Computed values

r²SCAN+rVV10 gives Li3Zn intermetallic [Fm-3m] a K_0 of 25 GPa. r²SCAN+rVV10 gives the praseodymium bismuth selenide PrBi3Se6 [P21/m] a K_0 of 41 GPa. r²SCAN predicts that Ca2LaSbO6 [P21/c] has a K_0 of 131 GPa. r²SCAN gives Ba(N3)2 [P21/m] a K_0 of 39 GPa. Experiment gives Ba(N3)2 (P21/m) a bulk modulus of 42 GPa. r²SCAN+rVV10 predicts that the magnesium gallium selenide Mg3Ga2Se6 [R3] has a K_0 of 37 GPa. r²SCAN gives CdGe2O5 [P-1] a K_0 of 139 GPa. r²SCAN gives Hf2Mn3Si [P63/mmc] a K_0 of 112 GPa. r²SCAN gives D022 TaGa3 a K_0 of 143 GPa.